First-principles data

Compound; Space group; Case; Theory; Volume per atom [Å^3/atom]
spinel Y2CdS4; Fd-3m; -0.5% biaxial strain in the (001) plane; r2SCAN; 25.3